First-principles data

1. Mg2TeO5 (C2/c): DFT-r2SCAN ΔHf -2.12 eV atom⁻¹
2. Na2Pb3S4 (C2/m): r2SCAN+rVV10 ΔHf -0.83 eV atom⁻¹
3. Mn7F16 (R-3): DFT-r2SCAN ΔHf -2.85 eV atom⁻¹
4. Mn2CrI4Br2 (C2/m): DFT-r2SCAN ΔHf -0.88 eV atom⁻¹
5. Zr4Ga2S (C2/m): DFT-r2SCAN ΔHf -0.95 eV atom⁻¹
6. HoNiSn (Pnma): DFT-r2SCAN ΔHf -0.71 eV atom⁻¹
7. Ba2Pt3Ge5 (Ibam): DFT-r2SCAN ΔHf -0.73 eV atom⁻¹
8. KVTeO6 (P-31c): DFT-r2SCAN ΔHf -1.83 eV atom⁻¹
9. Ca3MgSe4 (Cmmm): DFT-r2SCAN ΔHf -2.08 eV atom⁻¹
10. antiperovskite Sc3TlC: DFT-r2SCAN ΔHf -0.76 eV atom⁻¹
11. HfTaAlC (P-6m2): DFT-r2SCAN ΔHf -0.69 eV atom⁻¹
12. TlAgO2 (R-3m): r2SCAN+rVV10 ΔHf -0.58 eV atom⁻¹